HSE06 ΔSCF on r²SCAN+rVV10 geometries predicts that a surface S atom (bonded to Zn, and to Ti of the adsorbate; accepting 2 H bonds from S; 0.1 Å below the adsorbate-free surface's top heavy atom) beside the adsorbed product of the step S-H* + TiCl4 → S-TiCl3* + HCl on zinc-blende ZnS(110) surface with one H2S for every top-layer Zn, a third of them dissociated into SH and H (0.82 nm⁻² coverage) (remark: its lab check passed, but had no case like this; the surface is metastable, as it has a lower form; the product may have lower forms) has a core-level S 2p3/2 binding energy (from the vacuum level of the adsorbate-free surface, calibrated to one measured line) of 166.31 eV and a core-level S 2p3/2 binding-energy shift (relative to the substrate's own line) of -0.05 eV.

r²SCAN+rVV10//rev-vdW-DF2 gives the elementary step CH3N(CH3)CH2CH2N* → CH3N(CH2)CH2CH2N* + H* at the Co/Si-terminated (110) surface of CoSi2 (remark: not checked against measurements) a reaction energy (each species adsorbed separately) of -0.07 eV.

LAK on r²SCAN geometries gives an O atom (bonded to 1 In and 2 Ga at 1.91 to 2.29 Å) in amorphous multicomponent oxide with In, Ga and Zn cations in a mole ratio of 3:2:1 (quenched, defect-free, sample ID 4) (remark: such values missed their lab check; a learned potential made the glass; the sign means little, as η is near 1) a quadrupole coupling C_Q of ¹⁷O of -4.30 MHz.

HSE06 on r²SCAN geometries gives an O atom (bonded to 4 In; 3.46 Å from the defect) at an O vacancy (charge +2; the missing O was bonded to 1 In and 3 Zn; nearest metals Zn at 1.6 Å, Zn at 2.2 Å, Zn at 2.2 Å, In at 3.2 Å and In at 3.3 Å) in In-Zn-O in the amorphous phase (In:Zn at. ratio 1:2) (remark: such values missed their lab check; a learned potential made the glass; includes a lasting rearrangement of the glass) a quadrupole coupling C_Q of ¹⁷O of -3.75 MHz.

G0W0@ωB97X-D3(BJ)//ωB97X-D3(BJ) predicts that gaseous WCp2H (name: bis(cyclopentadienyl)hydridotungsten) (remark: not checked against measurements) has a binding energy of occupied level 7 (counted from the highest, with levels of like energy grouped) of 9.7 eV, a binding energy of occupied level 8 (counted from the highest, with levels of like energy grouped) of 9.9 eV, a binding energy of occupied level 9 (counted from the highest, with levels of like energy grouped) of 12.4 eV, a binding energy of occupied level 10 (counted from the highest, with levels of like energy grouped) of 13.1 eV, a binding energy of occupied level 11 (counted from the highest, with levels of like energy grouped) of 13.9 eV and a binding energy of occupied level 12 (counted from the highest, with levels of like energy grouped) of 14.0 eV.

HSE06 predicts that a Cr_La center in hexagonal lanthanum(III) oxide in #164 (charge +1, spin 1, about C3v symmetry, nucleus: La with 7 O at 2.33 to 2.69 Å, 3.38 Å from the atom with the most spin, mean of 3 alike) has a net spin on the atom (in its Voronoi cell) of 0.003 electrons, a net s spin on the atom (in its PAW sphere) of 0.001 electrons, a net p spin on the atom (in its PAW sphere) of 0.001 electrons and a net d spin on the atom (in its PAW sphere) of 0.001 electrons.

r²SCAN+rVV10 predicts that wurtzite AlN with Ga on 8.33% of the cation sites and Lu on 8.33% of the cation sites (stress-free, one quasi-random Al40Ga4Lu4N48 cell, lowest unconstrained path found for polarization reversal in 48 formula units) (remark: not checked against measurements) has a switching barrier of 86.6 meV per formula unit.

r²SCAN predicts that an H atom (neighbours Ga at 1.56 Å (which has 3 O); nearest O at 2.57 and 2.72 Å) at an O vacancy holding two H (charge +2; as one H on metal and a hydroxyl; the missing O was bonded to 3 Ga; nearest metals Ga at 1.5 Å, Zn at 2.9 Å, Ga at 3.0 Å, Ga at 3.0 Å and Ga at 3.0 Å) in amorphous multicomponent oxide with In, Ga and Zn cations in a mole ratio of 1:4:1 (remark: such values missed their lab check, which had only other elements; a learned potential made the glass; includes a lasting rearrangement of the glass) has a quadrupole coupling C_Q of ²H of 0.075 MHz and a field-gradient asymmetry η of 0.04.